First-principles data

According to PET-MAD-S 1.6 (machine-learned potential), HfIrCu (Cmcm, No. 63) (ε_biax = -2.25% in the (010) plane, all other strains zero) has a total energy per atom referenced to zero strain of 23.21 meV/atom and an average in-plane normal stress (+ tensile, − compressive) of -10.76 GPa. According to vdW-DF-cx, BN (boron nitride) (P-6m2, No. 187) (uniaxially strained by +1.5% along [0001], zero transverse strain) has a total energy per atom referenced to zero strain of 0.298 meV/atom and a uniaxial stress (tension positive) of 0.701 GPa.